Simulation summary

DFT-PBE predicts that Na<sub>3</sub>ScI<sub>6</sub> (space group Fm-3m, #225) has a lattice constant a of 11.94 Å, a density of 3.420 g/cm³, a mean distance to the nearest neighbour of 3.166 Å, a shortest distance from Na to its first shell of neighbours of 3.092 Å and a longest distance from Na to its first shell of neighbours of 4.221 Å.
DFT-PBEsol gives MgZnSnO<sub>4</sub> (space group Imma, #74) (+3% (001) biaxial strain) a lattice constant a of 6.235 Å, a lattice constant b of 6.425 Å, a lattice constant c of 8.360 Å, a density of 5.402 g/cm³, a mean distance to the nearest neighbour of 2.039 Å and a shortest distance from Zn to its first shell of neighbours of 2.124 Å.